HSE06-D3(BJ)//r2SCAN+rVV10 predicts that the reaction Al(TMEDA)* + 3 F* → Al vacancy + AlF3(TMEDA)(g) (TMEDA = tetramethylethylenediamine) at a top Al atom (originally bonded to 5 F) on α-AlF3(01-12) at its fivefold site (1.92 nm² cell) (remark: not checked against measurements) has an energy cost of releasing the etch product from the surface into the gas phase of 5.67 eV.

RPBE//r2SCAN+rVV10 gives the reaction Zr(NMe2)4* → Zr vacancy + Zr(NMe2)4(g) at a top Zr atom (originally bonded to already come out onto the surface, 6.4 Å from its site, and has 6 F) on fluorinated m-ZrO2(-111) with 18.0 F/nm² (rebuilt surface geometry, in-plane cell area 1.33 nm²) (remark: not checked against measurements; a state may be metastable; includes a rearrangement of the surface; the surface has many rebuilt forms, and lower ones may exist; the surface is metastable, as it has a lower form) an energy cost of releasing the etch product from the surface into the gas phase of -0.79 eV.

r2SCAN+rVV10 gives the reaction Hf(tfac)* + 3 Cl* → Hf vacancy + HfCl3(tfac)(g) (tfac = trifluoroacetylacetonate) at a top Hf atom (originally bonded to 4 O and 3 Cl) on Cl-terminated (-111) surface of monoclinic HfO2 with 9.2 Cl atoms per nm² (simulation cell with a 1.31 nm² cross-section parallel to the surface) (remark: not checked against measurements; includes the strain of a crowded layer; may include a rearrangement of the surface) an energy cost of releasing the etch product from the surface into the gas phase of 2.17 eV.

r2SCAN+rVV10 gives the reaction Al(TMEDA)* + 3 F* → Al vacancy + AlF3(TMEDA)(g) (TMEDA = tetramethylethylenediamine) at a top Al atom (originally bonded to 3 O and 3 F) on fluorinated α-Al2O3(0001) with 15.3×10¹⁴ F/cm² (simulation cell with a 1.37 nm² cross-section parallel to the surface) (remark: not checked against measurements; a state may be metastable) an energy cost of releasing the etch product from the surface into the gas phase of 3.01 eV.

RPBE//r2SCAN+rVV10 predicts that the reaction Zr(NH2)3* + F* → Zr vacancy + ZrF(NH2)3(g) at a top Zr atom (originally bonded to 6 F) on β-ZrF4(100) (1.54 nm² cell) (remark: not checked against measurements; a state may be metastable) has an energy cost of releasing the etch product from the surface into the gas phase of 1.35 eV.

r2SCAN+rVV10 predicts that the reaction ZnCl2(N2H4)2* + 2 H* (on O) → Zn vacancy holding 2 H + ZnCl2(N2H4)2(g) at a top Zn atom (originally bonded to 3 O) on clean (10-10) facet of wurtzite-structure ZnO (simulation cell with a 1.34 nm² cross-section parallel to the surface) (remark: not checked against measurements; a state may be metastable; the last uptake includes an O atom's return to its site) has an energy cost of releasing the etch product from the surface into the gas phase of 3.65 eV.

HSE06-D3(BJ)//r2SCAN+rVV10 predicts that the reaction MgCl2(NH3)* + 2 H* (on O) → Mg vacancy holding 2 H + MgCl2(NH3)(g) at a top Mg atom (originally bonded to 5 O) on bare (100) facet of MgO (simulation cell with a 1.41 nm² cross-section parallel to the surface) (remark: not checked against measurements; a state may be metastable) has an energy cost of releasing the etch product from the surface into the gas phase of 3.40 eV.

RPBE//r2SCAN+rVV10 gives the reaction Hf(Me2amd)* + 3 F* → HfF3(Me2amd)(g) (Me2amd = N,N'-dimethylacetamidinate) at the added Hf atom (originally bonded to 6 F) on HfF4(100) with one added HfF4 unit (1.52 nm² cell) (remark: not checked against measurements) an energy cost of releasing the etch product from the surface into the gas phase of 0.10 eV.